CsRb2BiF6 (R3, rhombohedral) was studied in DFT-PBEsol, where its lattice parameter a equals 6.863 Å and its unit-cell parameter c equals 17.20 Å.